First-principles data

[r2SCAN meta-GGA] B₂NP, two-dimensional (2D) nanosheet, at the lattice parameters of B₂NAs (remark: without LO-TO splitting): highest phonon wavenumber at q = 0 (without LO–TO splitting) = 1151 1/cm
[MS2] In₃Zr (space group I4/mmm, #139): electronic DOS in a window of about ±0.2 eV centered on the Fermi energy = 0.348 states/eV per atom, average vF = 6.465 10⁵ m/s
[DFT-LDA] CoFe₂Ge (space group F4̄3m, #216): volume per atom = 10.9 Å^3/atom
[HSE06 hybrid DFT] SrGe5Te6 (space group C2/m), on the lattice of SrSn5Te6 (remark: doubtful): directional harmonic mean hole mass ⟨1/mh*⟩⁻¹ = 0.431 m_0
[DFT (PBEsol)] Pb₂CaTe₃ (space group Immm, #71), ε_[010] = -0.5%, uniaxial: volume per atom = 32.6 Å^3/atom
[r2SCAN+D3(BJ)-ATM] In₂Ca₆O (space group Fm3̄m, #225): E_form = -1.02 eV/atom
[PET-OMAD-S (machine-learned potential)] NiCo3Si8 (space group Cmmm), -0.8% biaxial strain in the (001) plane: E(ε) − E(0) = 1.575 meV/atom, average of the two in-plane principal stresses (tension taken as positive) = -2.618 GPa
[DFT-LDA] C₂Cl₂FNS (space group P2₁2₁2₁, #19), biaxially strained by +3.6% in the (001) plane (remark: doubtful: the differences between the cells may be largely numerical noise or rounding): conduction-band effective mass = 3.28 m_0
[r2SCAN meta-GGA] Ru₅Mo (space group Cmmm, #65), biaxially strained by +1% in the (001) plane: electronic DOS in a window of about ±0.2 eV centered on the Fermi energy = 1.064 states/eV per atom, E(ε) − E(0) = 3.561 meV/atom, average of the two in-plane principal stresses (tension taken as positive) = 4.258 GPa
[GFN1-xTB (tight binding)] CGe₁₁Si₂ (space group R3m, #160): computed energy gap = 0.00 eV
[DFT-LDA] PtVGeSi (space group P4mm): electronic DOS in a window of about ±0.2 eV centered on the Fermi energy = 0.647 states/eV per atom
[DFT (PBEsol)] ordered Y₂Hf₀.₅Zr₁.₅O₇ (space group R3̄m, #166), biaxially strained by +3% in the (0001) plane: E(ε) − E(0) = 20.98 meV/atom, average of the two in-plane principal stresses (tension taken as positive) = 8.482 GPa